Crystal, Case, Functional, Remark, E_HOMO − E_vac of the slab [eV], "Lowest unoccupied eigenvalue of the slab, aligned to the vacuum level [eV]"
a-HfO2 (6.7 OH/nm²), "inhibitor layer of benzoic acid (bound by PhCOOH + OH* → C7H5O2* + H2O), 1.19 nm² cell, 0.8 molecules per nm²", r2SCAN+rVV10, one patch of a glass that a learned potential made, -5.31, -2.16
"model of the native oxide film on cobalt, wurtzite CoO(0001) with bridging OH at a surface density of 5.7 nm⁻²", "full inhibitor layer of bis(dimethylamino)dimethylsilane (bound by SiMe2(NMe2)2 + H* → SiC4H12N* + C2H7N), 1.40 nm² cell, 2.8 molecules per nm²", r2SCAN+rVV10, this form may be reached only by further steps, -3.26, -2.26